Computed values

At the r2SCAN level, CuIn2 (space group Fm-3m) shows a density of 7.81 g cm⁻³, a cohesion energy of 2.98 eV atom⁻¹ and a N(E_F) of 0.32 per eV per atom.
At the PBEsol level, Ba2Ca2Rh3H12 (space group Fmmm) shows a density of 5.24 g cm⁻³ and a N(E_F) of 0.17 per eV per atom.
At the r2SCAN level, Mg2RuH6 (space group I4/m) shows a density of 3.56 g cm⁻³ and a cohesion energy of 3.04 eV atom⁻¹.
At the r2SCAN+rVV10 level, Ba2TlN (space group Cmcm) shows a density of 6.94 g cm⁻³, a signed distance to the hull of all other phases (positive above) of 35 meV atom⁻¹, a cohesion energy of 3.49 eV atom⁻¹ and a N(E_F) of 0.40 per eV per atom.
According to r2SCAN+rVV10, ordered Li3Ge0.5Si0.5 (space group P2_1/m) has a density of 2.00 g cm⁻³, a signed distance to the hull of all other phases (positive above) of 41 meV atom⁻¹, a cohesion energy of 2.61 eV atom⁻¹ and a N(E_F) of 0.15 per eV per atom.
According to r2SCAN, Li8Hg (space group P-31m) has a density of 2.51 g cm⁻³, a signed distance to the hull of all other phases (positive above) of 4 meV atom⁻¹, a cohesion energy of 1.58 eV atom⁻¹ and a N(E_F) of 0.39 per eV per atom.
According to r2SCAN+rVV10, RbBa4Bi3O (space group I4/mcm) has a density of 6.16 g cm⁻³, a signed distance to the hull of all other phases (positive above) of -23 meV atom⁻¹ and a cohesion energy of 3.72 eV atom⁻¹.
At the r2SCAN level, LiMgGa2 (space group I4/mmm) shows a density of 4.21 g cm⁻³, a cohesion energy of 2.47 eV atom⁻¹ and a N(E_F) of 0.28 per eV per atom.
According to r2SCAN, LiZnGe (space group P-6m2) has a density of 4.99 g cm⁻³, a signed distance to the hull of all other phases (positive above) of -7 meV atom⁻¹, a cohesion energy of 2.58 eV atom⁻¹ and a N(E_F) of 0.15 per eV per atom.
According to r2SCAN, NaVWO6 (space group Cc) has a density of 4.56 g cm⁻³, a signed distance to the hull of all other phases (positive above) of 58 meV atom⁻¹ and a cohesion energy of 5.78 eV atom⁻¹.
According to r2SCAN+rVV10, IrSbSe (space group Pmn2_1) has a density of 10.51 g cm⁻³, a signed distance to the hull of all other phases (positive above) of 29 meV atom⁻¹ and a cohesion energy of 4.89 eV atom⁻¹. When IrSbSe (pyrite type, P213) is measured, the density is 11.04 g/cm³ (298 K, ordered, X-ray density).
According to r2SCAN, IrIn2 (space group Fddd) has a density of 11.69 g cm⁻³, a signed distance to the hull of all other phases (positive above) of 29 meV atom⁻¹, a cohesion energy of 4.23 eV atom⁻¹ and a N(E_F) of 0.49 per eV per atom.
At the r2SCAN+D4 level, As2O3Te2Cl8 (space group I-4) shows a density of 3.01 g cm⁻³.
According to r2SCAN+rVV10, Nb2WSe4Br2 (space group Cm) has a density of 7.13 g cm⁻³ and a cohesion energy of 4.87 eV atom⁻¹.
According to r2SCAN, Sb2O3(TeO3) (space group P21) has a density of 5.69 g cm⁻³.
According to r2SCAN, Li5S2Cl (space group P3m1) has a density of 1.64 g cm⁻³, a signed distance to the hull of all other phases (positive above) of 31 meV atom⁻¹ and a cohesion energy of 3.51 eV atom⁻¹.
At the r2SCAN level, DyMg5CuAg3 (space group R3m) shows a density of 5.76 g cm⁻³, a signed distance to the hull of all other phases (positive above) of 32 meV atom⁻¹ and a N(E_F) of 0.32 per eV per atom.
According to r2SCAN, Ba2IrGa (space group Amm2) has a density of 6.89 g cm⁻³, a signed distance to the hull of all other phases (positive above) of 64 meV atom⁻¹, a cohesion energy of 3.91 eV atom⁻¹ and a N(E_F) of 0.44 per eV per atom.
According to r2SCAN, Ir2ZnAl (space group P4/mmm) has a density of 14.72 g cm⁻³, a signed distance to the hull of all other phases (positive above) of 25 meV atom⁻¹, a cohesion energy of 5.47 eV atom⁻¹ and a N(E_F) of 0.23 per eV per atom.
According to r2SCAN+rVV10, KTaCl6 (space group R-3) has a density of 3.16 g cm⁻³ and a cohesion energy of 3.98 eV atom⁻¹.
According to r2SCAN, PtCd3 (space group I4/mmm) has a density of 11.97 g cm⁻³, a signed distance to the hull of all other phases (positive above) of 53 meV atom⁻¹, a cohesion energy of 2.47 eV atom⁻¹ and a N(E_F) of 0.28 per eV per atom.
According to r2SCAN, WOsAl (space group P4/nmm) has a density of 15.16 g cm⁻³, a signed distance to the hull of all other phases (positive above) of 173 meV atom⁻¹, a cohesion energy of 6.73 eV atom⁻¹ and a N(E_F) of 0.39 per eV per atom.
According to r2SCAN+rVV10, LuAgTe2 (space group P-42_1m) has a density of 7.96 g cm⁻³, a signed distance to the hull of all other phases (positive above) of 5 meV atom⁻¹ and a cohesion energy of 4.19 eV atom⁻¹. In experiments on LuAgTe2 (trigonal, CuScS2 type, P3m1), the density is 8.06 g/cm³ (X-ray).
According to r2SCAN+rVV10, BaSn3S4 (space group R3m) has a density of 4.71 g cm⁻³, a signed distance to the hull of all other phases (positive above) of 18 meV atom⁻¹ and a cohesion energy of 4.13 eV atom⁻¹.